Computed values

Compound & Space group & Functional & PBEsol Eg of the non-f bands at the Hubbard-I valence [eV] \\
\hline
CeMnGe (cerium manganese germanide) & P4/nmm & DFT (PBEsol) & 0.0 \\
KTbS₂ (potassium terbium sulfide) & R3̄m & DFT (PBEsol) & 2.1 \\
B₃GdO₆ & R3 & DFT (PBEsol) & 5.1 \\